Relaxed structures from a DFT study of P on S's site at the Zn core of the 30° Shockley partial in ZnS (F-43m)

They can include metastable forms and reference structures, such as a clean host or a free molecule. Learned potentials proposed many of the starting structures, and made any amorphous part.

The defect in the dipole's cell (PS287Zn288, charge -1), relaxed in r2SCAN:
576
Lattice="20.4859 -18.6917 0.9476 19.2474 18.6917 -1.1336 0 0 15.2456" pbc="T T T"
Zn 12.668 9.673 -0.46
Zn 25.902 9.768 -0.525
S 12.69 12.023 -0.461
S 25.895 12.076 -0.487
S 21.555 5.834 -0.36
Zn 17.109 6.577 -0.361
Zn 23.734 6.64 -0.42
S 17.102 8.914 -0.398
S 23.713 8.958 -0.44
Zn 19.298 9.713 -0.391
S 19.312 12.045 -0.374
Zn 14.912 12.793 -0.392
Zn 21.512 12.849 -0.402
Zn 21.614 3.508 -0.274
S 21.548 15.177 -0.337
Zn 17.153 15.95 -0.3
S 24.023 -0.402 -0.073
Zn 19.61 0.385 -0.087
Zn 26.155 0.438 -0.1
Zn 12.993 0.327 -0.02
S 22.008 -3.502 0.092
Zn 17.56 -2.728 0.093
Zn 24.201 -2.742 0.116
S 15.392 -3.517 0.168
S 28.745 -3.453 0.219
Zn 28.739 -5.834 0.31
S 13.265 -6.652 0.357
Zn 11.034 -2.731 0.39
Zn 30.995 -2.773 0.547
Zn 8.854 -5.835 0.554
S 35.439 -3.579 0.623
S 8.839 -3.54 0.639
Zn 4.51 -2.705 0.744
S 37.782 -0.405 0.736
S 4.583 -0.373 0.85
S 31.134 -0.404 0.77
Zn 2.418 0.408 0.916
Zn 35.573 0.362 0.866
Zn 9.136 0.308 0.961
S 35.762 2.731 0.974
Zn 4.832 3.514 1.094
Zn 31.473 3.606 1.119
S 9.327 2.675 1.22
S 31.443 5.905 1.18
Zn 29.242 0.632 1.303
Zn 7.121 6.588 1.254
S 29.248 2.878 1.353
S 11.562 5.757 1.416
Zn 27.024 6.69 1.359
S 27.012 8.993 1.369
Zn 24.808 12.872 1.43
Zn 11.574 3.37 1.464
S 24.854 5.859 1.483
Zn 13.766 6.541 1.496
Zn 20.431 6.61 1.544
S 13.777 8.896 1.454
S 20.412 8.939 1.513
Zn 15.984 9.677 1.505
Zn 22.605 9.742 1.471
S 16.008 12.014 1.517
S 22.608 12.064 1.496
Zn 18.208 12.827 1.534
S 16.121 2.704 1.609
S 22.737 2.718 1.64
Zn 18.303 3.484 1.637
Zn 24.889 3.544 1.561
S 18.244 5.818 1.552
S 18.252 15.159 1.597
Zn 20.46 15.966 1.577
S 20.733 -0.4 1.832
S 27.314 -0.384 1.835
Zn 16.315 0.372 1.821
Zn 22.895 0.394 1.816
S 14.17 -0.413 1.889
S 23.085 -15.944 2.026
S 18.689 -3.507 2.006
S 25.356 -3.489 2.04
Zn 20.871 -2.732 1.986
Zn 18.705 -15.172 2.06
S 18.77 -12.834 2.129
S 25.375 -12.83 2.118
Zn 20.973 -12.053 2.103
S 20.99 -9.713 2.121
Zn 23.196 -8.944 2.127
S 16.557 -6.617 2.148
S 23.187 -6.6 2.091
Zn 18.744 -5.835 2.09
Zn 25.394 -5.844 2.129
Zn 27.57 -2.754 2.089
Zn 14.26 -2.73 2.07
Zn 14.415 -12.046 2.218
S 27.62 -9.741 2.194
Zn 16.585 -8.939 2.168
S 29.842 -6.625 2.231
S 14.392 -9.732 2.25
Zn 29.837 -8.989 2.283
Zn 12.158 -5.868 2.27
S 12.125 -3.582 2.259
Zn 9.971 -8.931 2.393
S 9.953 -6.63 2.443
Zn 32.071 -5.886 2.386
S 32.102 -3.55 2.44
Zn 34.358 -2.7 2.536
S 5.578 -3.504 2.635
Zn 7.792 -2.693 2.566
S 7.836 -0.387 2.748
P 34.474 -0.43 2.69
Zn 32.401 0.423 2.727
Zn 38.855 0.377 2.671
S 1.314 -0.389 2.811
Zn 5.704 0.407 2.76
Zn 34.696 3.492 2.901
S 5.932 2.747 3.001
S 32.46 2.765 3.011
Zn 8.201 3.435 3.111
Zn 30.353 6.68 3.106
S 8.221 5.807 3.168
Zn 28.123 3.639 3.274
S 28.142 5.928 3.254
Zn 10.447 6.542 3.305
S 10.455 8.912 3.255
Zn 25.902 9.768 3.286
S 12.691 12.024 3.349
S 25.895 12.076 3.324
S 12.767 2.666 3.413
S 14.912 5.799 3.414
Zn 23.734 6.64 3.391
S 17.102 8.914 3.415
S 23.713 8.958 3.371
Zn 12.668 9.675 3.352
Zn 19.298 9.713 3.419
S 19.312 12.045 3.435
Zn 14.914 12.79 3.427
Zn 21.513 12.849 3.408
S 26.006 2.748 3.473
Zn 14.954 3.451 3.494
Zn 21.615 3.507 3.538
S 21.556 5.833 3.451
Zn 17.109 6.576 3.451
S 21.549 15.177 3.471
Zn 17.158 15.948 3.512
S 19.443 2.713 3.556
S 10.934 -0.54 3.699
S 17.448 -0.402 3.742
S 24.019 -0.402 3.739
Zn 19.61 0.385 3.724
Zn 26.148 0.442 3.708
Zn 12.993 0.327 3.791
Zn 21.988 -15.173 3.935
S 22.007 -3.502 3.904
Zn 17.56 -2.728 3.904
Zn 24.2 -2.741 3.927
S 19.781 -15.966 3.958
S 22.065 -12.829 4.004
Zn 17.677 -12.059 4.042
Zn 24.28 -12.059 4.023
S 24.305 -9.709 4.037
Zn 19.881 -8.944 4.028
S 19.863 -6.61 3.998
S 26.526 -6.594 4.046
Zn 22.059 -5.841 3.99
S 15.392 -3.517 3.98
S 28.749 -3.443 4.031
S 15.479 -12.855 4.109
S 17.683 -9.726 4.068
Zn 26.522 -8.955 4.09
Zn 15.44 -5.834 4.057
Zn 28.742 -5.826 4.117
Zn 13.289 -8.955 4.165
S 13.265 -6.651 4.168
Zn 11.034 -2.731 4.201
S 11.079 -9.708 4.285
Zn 31.007 -2.759 4.331
Zn 8.854 -5.835 4.365
S 35.447 -3.584 4.441
S 8.839 -3.54 4.45
Zn 35.564 0.352 4.538
Zn 4.51 -2.705 4.554
S 31.147 -0.388 4.618
S 37.783 -0.409 4.588
S 4.583 -0.373 4.66
Zn 2.417 0.409 4.723
Zn 9.136 0.308 4.771
S 35.755 2.712 4.805
Zn 4.833 3.515 4.905
Zn 31.468 3.61 4.927
S 9.327 2.675 5.032
S 31.442 5.908 5.003
Zn 7.123 6.593 5.065
Zn 29.242 0.628 5.151
S 29.247 2.877 5.173
S 11.563 5.758 5.228
Zn 27.024 6.691 5.17
S 27.011 8.994 5.181
Zn 24.809 12.873 5.24
Zn 11.574 3.371 5.276
S 24.854 5.859 5.295
Zn 13.767 6.542 5.308
S 13.778 8.898 5.266
S 20.413 8.939 5.323
Zn 15.986 9.674 5.32
Zn 22.605 9.742 5.282
S 16.013 12.011 5.335
S 22.609 12.064 5.306
Zn 18.214 12.821 5.346
S 16.122 2.705 5.421
Zn 18.304 3.484 5.448
Zn 24.888 3.545 5.374
S 18.244 5.818 5.364
Zn 20.432 6.61 5.354
S 18.262 15.154 5.409
Zn 20.469 15.963 5.388
S 22.737 2.719 5.453
S 20.733 -0.4 5.645
S 27.304 -0.383 5.646
Zn 16.315 0.372 5.633
Zn 22.895 0.395 5.63
S 14.17 -0.413 5.7
S 23.086 -15.943 5.837
S 18.689 -3.507 5.817
Zn 20.87 -2.732 5.798
Zn 18.698 -15.18 5.87
S 18.767 -12.841 5.94
S 25.378 -12.827 5.93
Zn 20.971 -12.056 5.912
S 20.989 -9.716 5.932
Zn 23.195 -8.945 5.938
S 23.187 -6.6 5.903
Zn 18.744 -5.835 5.902
Zn 25.393 -5.844 5.94
S 25.356 -3.489 5.852
Zn 27.568 -2.751 5.897
Zn 14.26 -2.73 5.881
Zn 14.414 -12.045 6.02
S 27.625 -9.735 6.005
Zn 16.585 -8.939 5.978
S 16.557 -6.617 5.96
S 29.853 -6.609 6.041
S 14.392 -9.732 6.062
Zn 29.841 -8.98 6.093
Zn 12.158 -5.868 6.081
S 12.125 -3.582 6.07
Zn 9.971 -8.931 6.205
Zn 32.083 -5.874 6.192
S 9.953 -6.629 6.254
S 32.117 -3.517 6.25
Zn 34.37 -2.761 6.327
S 5.579 -3.504 6.446
Zn 7.792 -2.692 6.376
S 34.493 -0.423 6.527
Zn 32.365 0.414 6.516
Zn 38.883 0.39 6.479
S 1.328 -0.391 6.628
S 7.836 -0.386 6.558
Zn 5.705 0.408 6.57
Zn 34.703 3.517 6.701
S 5.933 2.749 6.811
S 32.483 2.733 6.812
Zn 8.202 3.437 6.922
Zn 30.349 6.684 6.921
S 8.223 5.81 6.978
Zn 28.119 3.642 7.086
S 28.14 5.93 7.068
Zn 10.449 6.546 7.115
S 10.457 8.919 7.066
Zn 25.902 9.768 7.097
S 25.895 12.076 7.135
S 12.767 2.667 7.224
S 14.912 5.8 7.225
Zn 23.734 6.641 7.203
S 17.104 8.914 7.229
S 23.713 8.959 7.183
Zn 12.671 9.681 7.162
Zn 19.301 9.711 7.231
S 12.693 12.036 7.159
S 19.316 12.043 7.248
Zn 14.915 12.801 7.232
Zn 21.517 12.848 7.22
S 26.005 2.749 7.287
Zn 14.954 3.452 7.305
Zn 21.614 3.508 7.35
S 21.555 5.834 7.263
Zn 17.11 6.576 7.263
S 21.553 15.176 7.284
Zn 17.179 15.938 7.32
S 19.444 2.713 7.368
S 10.934 -0.54 7.511
Zn 19.61 0.385 7.537
Zn 26.15 0.442 7.525
S 17.448 -0.402 7.554
S 24.02 -0.402 7.554
Zn 12.994 0.328 7.602
Zn 21.997 -15.169 7.746
S 22.008 -3.502 7.716
Zn 17.559 -2.728 7.716
Zn 24.201 -2.741 7.738
S 19.787 -15.961 7.771
S 22.066 -12.827 7.815
Zn 24.281 -12.057 7.834
S 24.306 -9.708 7.848
Zn 19.882 -8.944 7.838
S 19.864 -6.61 7.81
Zn 22.06 -5.841 7.802
S 15.391 -3.517 7.791
S 28.753 -3.442 7.841
S 15.477 -12.847 7.921
Zn 17.681 -12.057 7.85
S 17.683 -9.726 7.879
Zn 26.523 -8.954 7.901
S 26.529 -6.592 7.857
Zn 15.44 -5.833 7.868
Zn 28.744 -5.827 7.928
Zn 13.288 -8.954 7.975
S 13.265 -6.651 7.98
Zn 11.034 -2.73 8.012
S 11.077 -9.706 8.099
Zn 8.854 -5.835 8.177
S 35.444 -3.549 8.247
Zn 31.002 -2.771 8.151
S 8.839 -3.539 8.261
Zn 4.514 -2.705 8.366
S 31.181 -0.397 8.423
S 37.778 -0.412 8.383
Zn 35.604 0.379 8.419
S 4.589 -0.372 8.473
Zn 2.427 0.412 8.537
Zn 9.137 0.309 8.582
S 35.748 2.713 8.607
Zn 4.836 3.517 8.716
Zn 31.477 3.596 8.732
S 9.328 2.677 8.842
S 31.445 5.894 8.808
Zn 29.262 0.625 8.946
Zn 7.124 6.593 8.877
S 29.255 2.872 8.978
S 11.563 5.761 9.038
Zn 27.021 6.692 8.984
S 27.01 8.994 8.994
Zn 11.575 3.373 9.087
S 24.852 5.86 9.107
Zn 13.767 6.545 9.118
S 13.778 8.903 9.076
S 20.414 8.938 9.136
Zn 15.985 9.682 9.128
Zn 22.606 9.741 9.094
S 16.01 12.025 9.14
S 22.61 12.064 9.119
Zn 24.81 12.873 9.052
S 16.122 2.704 9.232
Zn 24.887 3.546 9.187
S 18.245 5.817 9.175
Zn 20.432 6.609 9.166
Zn 18.217 12.819 9.157
S 18.263 15.155 9.221
Zn 20.474 15.963 9.2
S 22.737 2.719 9.265
Zn 18.303 3.483 9.26
Zn 16.315 0.372 9.444
Zn 22.895 0.395 9.443
S 14.17 -0.413 9.512
S 20.734 -0.4 9.457
S 27.324 -0.383 9.455
S 23.089 -15.941 9.649
S 18.689 -3.507 9.629
Zn 20.87 -2.732 9.609
Zn 18.708 -15.178 9.679
S 25.378 -12.826 9.741
Zn 20.971 -12.056 9.723
S 20.989 -9.716 9.744
Zn 23.195 -8.945 9.749
S 23.188 -6.6 9.714
Zn 18.744 -5.835 9.713
S 25.36 -3.488 9.663
Zn 27.572 -2.753 9.711
Zn 14.26 -2.73 9.693
S 18.764 -12.842 9.751
Zn 14.411 -12.042 9.834
S 27.625 -9.734 9.816
Zn 16.584 -8.939 9.789
S 16.556 -6.618 9.771
Zn 25.395 -5.844 9.752
S 14.39 -9.731 9.873
Zn 29.842 -8.981 9.906
S 29.852 -6.61 9.853
Zn 12.158 -5.867 9.892
S 12.125 -3.581 9.882
Zn 9.969 -8.929 10.018
Zn 32.081 -5.881 10.009
S 9.952 -6.628 10.066
S 32.113 -3.522 10.066
Zn 34.36 -2.772 10.154
Zn 7.794 -2.692 10.188
S 5.58 -3.504 10.258
S 34.487 -0.426 10.315
Zn 38.881 0.392 10.293
S 1.323 -0.39 10.434
S 7.839 -0.386 10.37
Zn 5.709 0.409 10.383
Zn 32.36 0.422 10.351
Zn 34.701 3.52 10.521
S 5.935 2.749 10.623
S 32.483 2.735 10.626
Zn 8.204 3.437 10.733
Zn 30.351 6.677 10.729
S 8.223 5.81 10.79
Zn 28.125 3.636 10.898
S 28.141 5.924 10.877
Zn 10.449 6.545 10.927
S 10.457 8.917 10.877
Zn 25.901 9.77 10.909
S 25.895 12.077 10.948
S 12.767 2.667 11.035
S 14.912 5.8 11.035
Zn 23.732 6.641 11.015
S 17.103 8.915 11.035
S 23.712 8.959 10.995
Zn 12.671 9.679 10.975
Zn 19.3 9.712 11.042
S 12.692 12.034 10.973
Zn 14.914 12.8 11.047
Zn 21.516 12.848 11.032
S 26.009 2.746 11.096
Zn 14.954 3.452 11.116
S 21.554 5.834 11.075
Zn 17.109 6.577 11.073
S 19.315 12.044 11.06
S 21.552 15.176 11.097
Zn 17.178 15.938 11.135
S 19.443 2.713 11.179
Zn 21.613 3.508 11.161
S 10.935 -0.54 11.324
Zn 19.609 0.385 11.348
Zn 26.159 0.44 11.336
S 17.447 -0.402 11.365
S 24.027 -0.401 11.363
Zn 12.994 0.328 11.414
S 22.009 -3.501 11.526
Zn 17.559 -2.728 11.527
Zn 24.202 -2.741 11.55
S 19.784 -15.961 11.58
Zn 21.998 -15.168 11.557
S 22.064 -12.827 11.627
Zn 24.281 -12.057 11.646
Zn 19.882 -8.944 11.65
S 19.864 -6.61 11.621
Zn 22.06 -5.84 11.613
S 15.391 -3.517 11.602
S 15.477 -12.847 11.73
Zn 17.682 -12.056 11.664
S 17.683 -9.726 11.69
S 24.305 -9.708 11.659
Zn 26.522 -8.955 11.714
S 26.528 -6.593 11.669
Zn 15.439 -5.834 11.679
Zn 28.743 -5.83 11.744
S 28.752 -3.445 11.654
Zn 13.286 -8.954 11.788
S 13.264 -6.651 11.791
Zn 11.035 -2.73 11.825
S 11.078 -9.712 11.908
Zn 8.854 -5.833 11.989
Zn 31.001 -2.775 11.975
S 35.442 -3.55 12.059
S 8.839 -3.538 12.074
Zn 4.514 -2.705 12.177
S 31.184 -0.402 12.232
S 37.779 -0.412 12.186
Zn 35.605 0.378 12.232
S 4.589 -0.373 12.282
Zn 2.427 0.412 12.347
Zn 9.137 0.308 12.395
S 35.749 2.713 12.415
Zn 4.836 3.516 12.528
Zn 31.478 3.595 12.557
S 31.445 5.894 12.618
S 9.328 2.676 12.654
Zn 7.124 6.592 12.688
Zn 29.27 0.619 12.774
S 29.256 2.868 12.791
S 11.563 5.758 12.85
Zn 27.021 6.692 12.792
S 27.011 8.994 12.803
Zn 11.575 3.371 12.898
S 24.852 5.859 12.917
Zn 13.767 6.542 12.93
S 13.777 8.898 12.887
S 20.412 8.939 12.948
Zn 15.985 9.676 12.938
Zn 22.605 9.742 12.906
S 16.011 12.015 12.946
S 22.609 12.065 12.931
Zn 24.808 12.873 12.865
S 16.121 2.705 13.044
Zn 24.888 3.544 12.995
S 18.243 5.818 12.986
Zn 20.431 6.61 12.978
Zn 18.213 12.822 12.969
S 18.259 15.156 13.034
Zn 20.467 15.963 13.012
S 22.737 2.718 13.075
Zn 18.303 3.484 13.071
S 14.17 -0.413 13.323
S 20.735 -0.4 13.267
S 27.326 -0.385 13.268
Zn 16.314 0.372 13.256
Zn 22.897 0.395 13.251
S 18.689 -3.506 13.44
Zn 20.871 -2.732 13.42
S 23.089 -15.941 13.458
Zn 18.708 -15.178 13.495
Zn 20.97 -12.056 13.537
S 23.187 -6.6 13.525
Zn 18.744 -5.835 13.524
S 25.357 -3.489 13.473
Zn 27.571 -2.756 13.527
Zn 14.26 -2.73 13.505
S 18.764 -12.841 13.563
S 25.378 -12.827 13.552
Zn 14.41 -12.04 13.647
S 20.988 -9.716 13.555
S 27.624 -9.736 13.628
Zn 16.585 -8.939 13.601
Zn 23.194 -8.946 13.561
S 16.556 -6.617 13.582
Zn 25.393 -5.845 13.563
S 14.39 -9.73 13.683
Zn 29.841 -8.983 13.718
S 29.851 -6.614 13.666
Zn 12.158 -5.868 13.705
S 12.125 -3.582 13.694
Zn 9.969 -8.93 13.827
Zn 32.081 -5.881 13.826
S 9.953 -6.629 13.877
S 32.113 -3.525 13.882
Zn 34.364 -2.766 13.982
Zn 7.793 -2.692 14.001
S 5.579 -3.504 14.071
S 34.497 -0.426 14.105
Zn 38.884 0.392 14.107
S 1.327 -0.391 14.24
S 7.836 -0.386 14.182
Zn 5.705 0.407 14.196
Zn 32.373 0.411 14.184
Zn 34.706 3.52 14.34
S 5.932 2.748 14.435
S 32.487 2.733 14.443
Zn 8.201 3.435 14.545
Zn 30.35 6.682 14.538
S 8.221 5.806 14.601
Zn 28.121 3.641 14.707
S 28.14 5.928 14.685
Zn 10.447 6.541 14.739
S 10.455 8.911 14.689
S 12.766 2.666 14.847
S 14.911 5.799 14.847
S 26.006 2.745 14.905
Zn 14.954 3.451 14.928
S 19.443 2.713 14.99
S 10.934 -0.54 15.134
S 17.448 -0.402 15.176
S 19.788 -15.959 15.391
Zn 21.998 -15.169 15.369
S 22.066 -12.827 15.438
S 19.864 -6.609 15.432
Zn 22.06 -5.84 15.425
S 15.477 -12.843 15.54
Zn 17.681 -12.055 15.478
Zn 24.281 -12.058 15.457
S 17.683 -9.725 15.501
S 24.304 -9.71 15.47
Zn 26.521 -8.957 15.525
Zn 19.882 -8.944 15.462
S 26.524 -6.597 15.48
Zn 15.44 -5.834 15.491
Zn 13.289 -8.955 15.601
S 11.078 -9.707 15.717
